First-principles data

[BEEF-vdW on rev-vdW-DF2 geometries] pristine (111) facet of Cu, ordered monolayer of the phosphonic acid C12H27O3P (R-PO(OH)2 → RPO3* + H2, R = dodecyl) (remark: this kind of calculation missed its lab check; at one density or more, includes a rearrangement of the surface; at one density or more, without spin, though the layer may be magnetic): packing density with the lowest energy per molecule (out of 3.64, 4.55 and 5.21) = 4.55 molecules/nm²
[rev-vdW-DF2] bare (001) surface of the monoclinic polymorph of HfO2, ordered monolayer of the phosphonic acid C18H39O3P (R-PO(OH)2 → RPO3H* + H*, R = octadecyl, H* on a surface anion) (remark: this kind of calculation missed its lab check; at one density or more, protons moved, so the layer isn't quite the equation's product; at one density or more, includes a rearrangement of the surface): packing density with the lowest energy per molecule (out of 2.53 and 3.79) = 2.53 molecules/nm²